CdAlF5 [Immm] | r2SCAN | calculated lowest direct band-gap energy E_dir 5.656 eV
TaCo2Al5 [I4/mmm], at 1.5 GPa | r2SCAN | reflectance (589 nm) 53.95 % | refractive index at 589 nm 3.830 | k at 589 nm 3.153 | refractive index at 193 nm 1.748 | k at 193 nm 2.675